DFT results

Pt6PdRh2 in C2/m, no. 12 by DFT-r2SCAN => states at Fermi level with spin-orbit coupling 1.02 per eV per atom
VBi6O12 in R-3, no. 148 by DFT-r2SCAN => mean Bader charge (Bi) 1.99 e, mean Bader charge (V) 2.36 e, mean Bader charge (O) -1.19 e
PtCuLa4Ba2O10 in Cmmm, no. 65 by r2SCAN+U => electrons per atom (filled shells, Cu 3d) 9.2, band centre from the valence band top (filled shells, Cu 3d) -4.30 eV, electrons per atom (filled shells, Pt 5d) 8.2, band centre from the valence band top (filled shells, Pt 5d) -2.51 eV, electrons per atom (filled shells, O 2p) 4.9, band centre from the valence band top (filled shells, O 2p) -2.66 eV
IrY4Te2S in P2/m, no. 10 by r2SCAN+rVV10 => electrons per atom (filled shells, Y 4d) 2.0, band centre from the Fermi level (filled shells, Y 4d) -3.03 eV, electrons per atom (filled shells, Ir 5d) 8.1, band centre from the Fermi level (filled shells, Ir 5d) -2.65 eV, electrons per atom (filled shells, Te 5s) 1.7, band centre from the Fermi level (filled shells, Te 5s) -12.14 eV
BiNbHf2 in P4/mmm, no. 123 by DFT-r2SCAN => absorption of a small sphere in water (400 to 700 nm) 12 μm²/μm³, absorption of a small sphere in water (700 to 1350 nm) 4.6 μm²/μm³
Bi2Sc2K2Se in I4/mmm, no. 139 by r2SCAN+rVV10 => field gradient Vzz (K) -1.20 ×10²¹ V/m², field gradient's asymmetry (K) 0.00, quadrupole coupling size (K) 1.74 MHz, highest NQR line (K) 0.871 MHz, field gradient Vzz (Sc) -3.94 ×10²¹ V/m², field gradient's asymmetry (Sc) 0.86
Ba3ZnNp2O9 in P-3m1 by DFT-r2SCAN => sizes of spin moments (with spin-orbit coupling, Np) 1.63 μB
Cu3HfTe4 in P-43m by r2SCAN+rVV10 => absorption of a small sphere in water (400 to 700 nm) 4.1 μm²/μm³, absorption of a small sphere in water (700 to 1350 nm) 7.0 μm²/μm³
Rh2Pd2Pt in Cmcm by DFT-r2SCAN => absorption of a small sphere in water (400 to 700 nm) 8.5 μm²/μm³, absorption of a small sphere in water (700 to 1350 nm) 1.6 μm²/μm³
ScPt5Ga in P4/mmm by DFT-r2SCAN => interband ε2 (0.5 eV) 21, interband ε2 (0.75 eV) 30, interband ε2 (1 eV) 29, interband ε2 (1.25 eV) 21, interband ε2 (1.5 eV) 22, interband ε2 (2 eV) 32
Ra2GdNpO6 in Fm-3m by r2SCAN+U => nearest neighbours (Np–O) 2.15 Å, nearest neighbours (Gd–O) 2.28 Å, nearest neighbours (Ra–O) 3.13 Å
Zn4YCa2Si4 in Immm, no. 71 by DFT-r2SCAN => reflectance (450 nm) 47 %, reflectance (550 nm) 43 %, reflectance (633 nm) 43 %, reflectance (650 nm) 43 %